## Na2La2Si3O10 in I4/mmm, (001)-plane biaxial strain: -1.6%
B3LYP results
theoretical lowest direct bandgap: 5.566 eV

## MgCdPb2O4 in I4mm
DFT (r2SCAN) results
theoretical lowest direct bandgap: 0.607 eV

## Hg2Cd2S3Se in P3m1, -0.5% biaxial strain in the (11-20) plane
B3PW91 results
theoretical lowest direct bandgap: 0.849 eV

## AlScO3 in P3m1
GW (G0W0@PBE) results
theoretical lowest direct bandgap: 5.460 eV

## BaAl2TiO6 in P4/mmm
hybrid DFT (HSE06) results
theoretical lowest direct bandgap: 1.767 eV

## LiZn2InS4 in I-42m, under 0.5 GPa
HSE06@PBE results
theoretical lowest direct bandgap: 3.063 eV

## 2H-WTe2 in P63/mmc
DFT-PBEsol results
theoretical lowest direct bandgap: 0.894 eV

## Pb3ZrTi2O9 in Cmmm, under 8 GPa
HSEsol results
theoretical lowest direct bandgap: 3.226 eV